First-principles data

ordered Cd<sub>0.75</sub>Zn<sub>0.25</sub>S (space group P-43m), point defect Li<sub>Zn</sub>
functional: DD-RSH-CAM
transition level above valence band (+1/-1): 0.72 eV
transition level below conduction band (+1/-1): 2.21 eV